When silicon replacing indium (site 1 of 3) in ordered In1.5Ga1.5BAs4 in Pm (1 in 6) is calculated with DFT-r2SCAN (remark: doubtful), the net spin moment of the cell is 0.407 μB and the largest spin moment on one atom is 0.085 μB. When manganese replacing cadmium (site 1 of 2) in CdBeMg2S4 in R3m (1 in 6) is calculated with SOGGA, the net spin moment of the cell is 4.999 μB and the largest spin moment on one atom is 4.179 μB. We ran DFT (LDA) on chlorine replacing sulfur (4-fold site) in MnSc2S4 in C2/m (1 in 16) (remark: doubtful) and found that its net spin moment of the cell is 0.308 μB and its largest spin moment on one atom is 4.489 μB. When Ti substituting for Sc in delafossite ScCuO2 in R-3m (1 in 13) is calculated with r²SCAN+D3(BJ)-ATM, the net spin moment of the cell is 1 μB. When Sn substituting for As in ScAsS3 in Pnma (1 in 8) is calculated with r²SCAN+rVV10, the net spin moment of the cell is 1 μB and the largest spin moment on one atom is 0.194 μB. When the neutral manganese vacancy in SnFeMnTa in F-43m (32-atom cell) is calculated with DFT-PBEsol (remark: doubtful: the moment doesn't fit the electron count, so bands are partly filled on this k-mesh), the net spin moment of the cell is 0.776 μB and the largest spin moment on one atom is 0.199 μB. We ran OFR2 on gallium replacing magnesium in Cu2MgSiS4 in Pmn21 (1 in 4) and found that its net spin moment of the cell is 1 μB and its largest spin moment on one atom is 0.264 μB. When Rh substituting for Pt (site 3 of 3) in a sheet of VPt3S2Se6 (16.7% Rh) is calculated with DFT-PBEsol, the net spin moment of the cell is 1 μB and the largest spin moment on one atom is 0.712 μB. We ran rev-vdW-DF2 on rhenium replacing silicon in tribarium silicate in I4/mcm (1 in 4) and found that its net spin moment of the cell is 1.003 μB and its largest spin moment on one atom is 0.603 μB. When neutral hydrogen at an interstitial site in CuMgNaF6 in P312 (27-atom cell) is calculated with r²SCAN+rVV10, the net spin moment of the cell is 5 μB and the largest spin moment on one atom is 1.228 μB. When lead replacing sodium in juangodoyite CuNa2C2O6 (1 in 8) is calculated with DFT-PBEsol, the net spin moment of the cell is 3 μB and the largest spin moment on one atom is 0.533 μB. We ran DFT (LDA) on germanium replacing arsenic (site 3 of 4) in AlIn2PAs2 in P3m1 (1 in 16) (remark: doubtful: the moment doesn't fit the electron count, so bands are partly filled on this k-mesh) and found that its net spin moment of the cell is 0.530 μB and its largest spin moment on one atom is 0.169 μB.